Calculated properties

The (110) surface of CaB6 [Pm-3m] (14.7 Å film) was studied in rSCAN, where its work function equals 5.24 eV. When CaB6 (Pm-3m) is measured, the work function is 2.86 eV (thermionic emitter).
Within DFT (PBE), a (001)-oriented surface of PtPdTe₄ [P2₁/c] (9.9 Å film) is found to have a work function of 4.56 eV.
Within DFT (PBE), a (001)-oriented surface of Pt₃Au [C2/c] (4.6 Å film) is found to have a work function of 5.76 eV.
A (010)-oriented surface of Hf₂V₂CN₃ [C2/m] (7.7 Å film) was studied in r2SCAN meta-GGA, where its work function equals 3.63 eV.
Within DFT (PBE), an isolated sheet of tantalum disulphide is found to have a work function of 5.03 eV.
Within DFT-LDA, the (0001) surface of rhombohedral Sb [R-3m] (11.1 Å film) is found to have a work function of 4.70 eV. As measured, Sb (A7, R-3m) has a work function of 4.56 eV (photoelectric).
A (100) film of NaAlSi (about 8 Å thick, with Tl for the outermost Al) was studied in PBE+D3(BJ), where its work function equals 3.66 eV.
Within DFT (PBE), a (112̄0)-oriented surface of NbMoN₂ [P6̄m2] (4.3 Å film) is found to have a work function of 3.80 eV.